Within rev-vdW-DF2, an ordered monolayer of the alcohol C18H38O (R-OH → RO* + H*, R = octadecyl, H* on a surface anion) on clean rutile TiO2(110) (molecular coverage 2.61 nm⁻², 1 per periodic cell) (remark: not checked against measurements; sensitive to the slab's thickness) is found to have an average reaction energy per adsorbate (uncoated surface and gas as reference, negative = favourable) of -2.55 eV and a monolayer formation energy per unit area from the uncoated surface and the gas (negative if favourable) of -6.7 eV/nm².